| Formula | Space group | Case | Theory | Remark | Result |
|---|---|---|---|---|---|
| one Rh atom on free-standing monolayer GaSe with one Se vacancy in the upper face | - | where it lands from above | r2SCAN+rVV10 | this method missed its lab check | height above the sheet's mid-plane 2.37 Å |
| Si-Ce co-doped m-HfO2 (P21/c), 6.25 cat% Si and 6.25 cat% Ce | - | cell and ions relaxed to zero stress, single Hf28Si2Ce2O64 SQS cell | HSE06 hybrid DFT | not checked against measurements | shortest edge of the pseudocubic cell 5.137 Å; middle edge of the pseudocubic cell 5.138 Å; longest edge of the pseudocubic cell 5.372 Å |
| gaseous MoBr4 | - | name: molybdenum tetrabromide | ωB97M-V without VV10//ωB97X-D3(BJ) | - | dipole moment 0.00 D |
| w-GaN:B with B at 2.08% of cation sites | - | cell relaxed to zero stress, single Ga47BN48 SQS, all units switched together via the layered hexagonal phase | DFT-LDA | not checked against measurements | switching barrier 480.4 meV per formula unit; energy of the reversed state relative to the start, with the dopants left in place 0.0 meV per formula unit |
| gas-phase reaction Pd(C5Me5)2 → Pd(C5Me5) + C5Me5 | - | - | a collision-limit estimate on r2SCAN-D4//PBE0-D3(BJ) | not checked against measurements; a ground state's spin is unsure | log10 of an upper bound on the high-pressure rate constant in s⁻¹ (200 °C) -6.5; log10 of an upper bound on the high-pressure rate constant in s⁻¹ (300 °C) -1.5; log10 of an upper bound on the high-pressure rate constant in s⁻¹ (400 °C) 2.0 |
| InGaZnO4 (indium gallium zinc oxide) | P2/m | gallium-site vacancy (V_Ga), Ga and Zn ordered in rows, charge -2, spin 1/2, about Cs symmetry, nucleus: O with 3 In at 2.09 to 2.10 Å, 3.22 Å from the atom with the most spin | DD-PBE0 on HSE06 geometries | this charge is never the stable one; a lower, rearranged state exists; the state is in doubt | isotropic ¹⁷O hyperfine coupling a -4.93 MHz; axial ¹⁷O hyperfine coupling b (A∥ = a + 2b) -3.44 MHz; quadrupole coupling eQVzz/h of ¹⁷O 3.43 MHz; net spin on the atom (in its Voronoi cell) 0.018 electrons |
| amorphous phase of Si3N4 | - | reaction Si-N + NH3 → Si-NH2 + H-N of one molecule with one Si-N bond, at a typical 1.74 Å bond making Si–N–Si angles of 118° and 124°, target Si bonded to 4 N, leaving N to 3 Si | PBE0-D3(BJ) on r2SCAN+rVV10 geometries | barely checked against measurements; a learned potential made the glass; other bonds change too; probably about 0.2 eV too low, to judge by coupled cluster on molecules; the highest of 2 saddles; the attacked bond doesn't fully break; a higher saddle may lie on the way | transition-state energy (relative to the free gas and the empty glass) 2.71 eV |
| Mg and Zr co-doped wurtzite GaN (12.5% and 12.5% of cation sites, respectively) | - | fully relaxed, single Ga36Mg6Zr6N48 SQS, single domain | r2SCAN meta-GGA | not checked against measurements | elastic constant C11 298 GPa; elastic constant C12 131 GPa; elastic constant C13 108 GPa; elastic constant C33 266 GPa; elastic constant C44 82 GPa |
| alpha-Ga2O3 | - | gadolinium-on-gallium substitution (Gd_Ga) | HSE06 hybrid DFT | the carriers may be the host's own; a charge may not be stable | highest stable charge 2 e |
| gas-phase reaction Al(CH3CH(CH3)O)I2 → AlHI2 + CH3C(CH3)O | - | - | optB88-vdW//PBE0-D3(BJ) | the same calculation in ωB97M-V missed its lab check on main-group barriers; the saddle lies below the separated products | activation enthalpy at 298 K (one step) 105.8 kJ/mol |
| reaction CH2CHC* → CHCHC* + H* on Si-terminated ZrSi2(021) (axes c < a < b) | - | - | optB88-vdW//rev-vdW-DF2 | not checked against measurements | reaction energy (each species adsorbed separately) -0.51 eV |
| gaseous SiMe2(NiPr2)⁺ | - | singlet, cation of: (diisopropylamido)dimethylsilicon | ωB97X-D3(BJ) | - | Si-C distance (center to ligand) 1.832 Å; Si-N distance 1.649 Å; C-Si-C angle 117 degrees; smallest C-Si-N angle 119 degrees; largest C-Si-N angle 124 degrees |
| Ta-doped 2H-WSe2 (P63/mmc) with 3.12% of W sites substituted (5.0×10²⁰ cm⁻³) | - | layered bulk, neutral dopants in a periodic supercell, undoped r2SCAN+rVV10 lattice parameters, without SOC | TASK on r2SCAN+rVV10 geometries | not checked against measurements | band velocity relative to the undoped band's (corrected for the array's band folding, at the Fermi surface) 0.97; spectral weight kept by the unfolded band (at the Fermi surface) 76 %; share of the band on Ta (at the Fermi surface) 6.3 %; share of the band on the replaced atom before doping (at the Fermi surface) 2.3 % |
| amorphous mixed oxide of indium, gallium and zinc in the atomic proportions 4:2:3 | - | Ga atom (neighbours O at 1.84, 1.86 and 1.88 Å; H at 1.72 and 1.91 Å; nearest metal In at 3.02 Å; 1.72 Å from the defect) at an O vacancy holding two H (charge 0; as two H on metals; the missing O was bonded to 2 In and 2 Ga; nearest metals Ga at 1.7 Å, Ga at 2.2 Å, In at 2.4 Å, In at 2.4 Å and Zn at 3.6 Å) | HSE06 on r2SCAN geometries | such values missed their lab check; a learned potential made the glass | quadrupole coupling C_Q of ⁷¹Ga 24.4 MHz; field-gradient asymmetry η 0.52 |
| F dopant at the O site of amorphous In-Ga-O with cation ratio In:Ga = 2:1 | - | charge state +1, fluoride ion, bond lengths F–Ga 2.10 Å, F–In 2.17 and 2.21 Å | r2SCAN meta-GGA | a learned potential made the glass | highest harmonic wavenumber of the defect's atoms, with the host held 393 cm-1; Bader charge of that F -0.81 e |
| gaseous POCl | - | name: chlorooxophosphorus | ωB97M-V//ωB97X-D3(BJ) | - | change in the cation's energy on relaxing from the neutral's geometry -0.19 eV; change in the anion's energy on relaxing from the neutral's geometry -0.31 eV |
| free-standing ZrO2 slab (parent phase: polar orthorhombic Pca21, orientation: (010), cation layers: 6) | - | c is the polar axis, O adatoms bound as peroxide, 2 per 27 Å² on each surface | r2SCAN on r2SCAN+rVV10 geometries | not checked against measurements | surface energy (mean of both faces, relative to the crystal and free O2 at 0 K) 2.1 J/m2; energy relative to the bulk monoclinic (P21/c) phase and free O2 at 0 K 625.3 meV per cation; energy of the crystal that it was cut from relative to the bulk monoclinic (P21/c) phase 50.0 meV per cation; energy change from the bare film (per O added as a peroxide, taking up O2, negative if favorable) 0.168 eV; magnitude of the difference between its faces' vacuum levels 0.02 eV |
| CHCHCHCHC* + O* -> CHCHCCHC* + OH* on Co (0001) | - | - | optB88-vdW//rev-vdW-DF2 | the same calculation in rev-vdW-DF2 missed its lab check | activation barrier from the separately adsorbed reactants 1.44 eV |
| gaseous Co(CO)2 | - | name: dicarbonylcobalt | r2SCAN-D4//ωB97X-D3(BJ) | - | vertical ionization energy 7.37 eV; adiabatic ionization energy 7.34 eV |
| thermal ALD of Ru on Ru(0001) using Ru(MeCp)2 followed by O3 | - | doses: 10 Pa for 2 s then 100 Pa for 10 s, with 5 s purges | a mean-field microkinetic model on optB88-vdW//rev-vdW-DF2 (worse than guessing on published processes) | this model missed its lab check; the model has no sink for the precursor's carbon, so any that stays limits growth; self-limited growth, with solid RuO2 favoured | net Ru growth per cycle (300 °C) 1.6 atoms/nm² |
| a Si dangling bond (backed by three Si) near the interface of HfO2/SiO2 on Si(001) | - | 0.4 Å into the Si from interface 1, the upper (001) face of Si against SiO2, total charge 0, reaction: Si-H → bare Si + H in a nearby bond | HISS + transition-state theory with a kT/h prefactor | one path at one site in one model; the same calculation in HSE06 missed its lab check | log10 of the zero-point-corrected forward rate per second (at 125 °C) -21.8; log10 of the zero-point-corrected forward rate per second (at 400 °C) -7.4 |
| the gas-phase ion-pair formation e⁻ + TiF4(NCMe) → TiF4⁻ + MeCN⁺ + e⁻ | - | NCMe: acetonitrile | PBE0-D3(BJ)//ωB97X-D3(BJ) | not checked against measurements | thermochemical threshold energy at 0 K 10.72 eV |
| w-AlN:B with B at 6.25% of cation sites | - | cell and ions relaxed to zero stress, single Al45B3N48 SQS cell | r2SCAN+rVV10 | - | effective coordination number of Al 4.0; mean bond length of Al 1.884 Å; effective coordination number of B 4.0; mean bond length of B 1.664 Å; effective coordination number of N 3.9; mean bond length of N 1.860 Å |
| monoclinic HfO2 | P21/c | C on O's site next to Si on Hf's site, charge +3, spin 1/2, on the O site with 3 Hf at a mean 2.08 Å, about C1 symmetry, nucleus: Hf with 6 O at 2.02 to 2.23 Å and 1 C at 2.71 Å, 2.71 Å from the atom with the most spin | HSE06 hybrid DFT | - | net spin on the atom (in its Voronoi cell) 0.064 electrons; net p spin on the atom (in its PAW sphere) 0.002 electrons; net d spin on the atom (in its PAW sphere) 0.044 electrons |